First-principles data

Task: estimate the LAK + Boltzmann transport with a constant relaxation time result for Li2In (Cmcm) (r2SCAN structure, axes c < a < b) (remark: the same calculation in r2SCAN missed its lab check on Hall coefficients for a constant mean free path).
Answer: ordinary weak-field Hall coefficient at 295 K (negative if electron-like) (field along a) 1.71 ×10⁻¹⁰ m³/C, ordinary weak-field Hall coefficient at 295 K (negative if electron-like) (field along b) 0.625 ×10⁻¹⁰ m³/C, ordinary weak-field Hall coefficient at 295 K (negative if electron-like) (field along c) 1.65 ×10⁻¹⁰ m³/C and ordinary weak-field Hall coefficient at 295 K (negative if electron-like) (averaged over directions) 1.33 ×10⁻¹⁰ m³/C

Task: estimate the r²SCAN+rVV10//rev-vdW-DF2 result for the surface reaction SiFCH3* → SiCH3* + F* on the Ni-terminated δ-Ni2Si(100) surface (axes b < a < c) (remark: the same calculation in rev-vdW-DF2 missed its lab check).
Answer: activation barrier from the adsorbed reactant 0.94 eV

Task: estimate the r²SCAN+rVV10//rev-vdW-DF2 result for adsorbed SiClF2 on Ni/Si-terminated NiSi(111) (remark: the same calculation in rev-vdW-DF2 missed its lab check).
Answer: formation energy (against HF(g), SiH4(g), HCl(g) and H2(g)) -4.59 eV

Q: What does HSE give for In on Si's site next to interstitial C in diamond cubic Si (Fd-3m) (charge 0, spin 1/2, about Cs symmetry, nucleus: Si with 1 C at 1.81 Å and 3 Si at 2.33 to 2.39 Å, 1.81 Å from the atom with the most spin) (remark: sensitive to the k-mesh; rough, as it's sensitive to the k-mesh; the isotropic part lacks core polarization)?
A: The isotropic ²⁹Si hyperfine coupling a is 29.2 MHz and the axial ²⁹Si hyperfine coupling b (A∥ = a + 2b) is 1.07 MHz.

Task: estimate the r²SCAN+rVV10 result for Mg-Si codoped zincblende AlN with 16.7% and 16.7% of the cations replaced, respectively (0 GPa, Al32Mg8Si8N48 quasirandom supercell, single configuration) (remark: not checked against measurements).
Answer: lattice constant a 4.378 Å

Task: estimate the r²SCAN-D4//ωB97X-D3(BJ) result for dissociative ionization of gaseous ReO(OH) to ReO⁺ + OH + 2e⁻ by electron impact (remark: not checked against measurements; a ground state's spin is unsure).
Answer: thermochemical threshold energy at 0 K 13.48 eV

Q: What does PBEsol + Boltzmann transport with a constant mean free path give for Na3B20 (Cmmm, orthorhombic) (relaxed using the r2SCAN functional, c the shortest axis and b the longest) (remark: the same calculation in r2SCAN missed its lab check; so anisotropic that a polycrystal's value can lie far from the mean)?
A: The apparent carrier density from the size of the mean Hall coefficient at 295 K is 0.432 ×10²² cm⁻³ and the Hall mobility at 295 K per nm of mean free path is 3.92 cm²/(V s).

Task: estimate the ωB97M-V//ωB97X-D3(BJ) result for the gas-phase dissociation RhCp(PF3)⁺ → RhCp⁺ + PF3 (remark: not checked against measurements).
Answer: dissociation energy at 0 K 1.53 eV

Q: What does r²SCAN on HSE06 geometries give for the N–H complex (N_O–H_i) in quartz (silica) (P3221, trigonal) (charge +1, spin 1/2, about C1 symmetry, nucleus: Si with 3 O at 1.58 to 1.59 Å and 1 N at 1.80 Å, 1.8 Å from the atom with the most spin, mean of 2 alike) (remark: the isotropic part lacks core polarization)?
A: The isotropic ²⁹Si hyperfine coupling a is 31.5 MHz and the axial ²⁹Si hyperfine coupling b (A∥ = a + 2b) is 0.41 MHz.

Task: estimate the TASK on r²SCAN geometries result for rhombohedral InGaZnO4 (R3m) with B substituting for 25% of the In (3.1×10²¹ dopants per cm³) (Ga and Zn ordered into separate layers, periodic C1h impurity centers in the neutral charge state, lattice vectors from r2SCAN before doping, SOC off) (remark: not checked against measurements; the host is distorted throughout the cell).
Answer: number of free carriers per dopant in the host's bands 0.00

Task: estimate the RPBE//r²SCAN+rVV10 result for an inhibitor layer of thiophene (bound by thiophene → C4H3S* + ½ H2) on bare TiN(100) (1.78 nm² cell) (remark: r2SCAN+rVV10 missed its lab check on layers' densities and losses; its electronic state is in doubt; this layer may not form).
Answer: reaction energy per added molecule (from 3.4 to 3.9 per nm²) 0.79 eV and reaction energy per added molecule (from 3.9 to 4.5 per nm²) 2.13 eV

Q: What does B2GP-PLYP-D3(BJ)//ωB97X-D3(BJ) give for the vapor-phase elimination of atomic F from WF2Cl2 to give WFCl2 (remark: not checked against measurements)?
A: The bond dissociation energy at 0 K is 5.03 eV.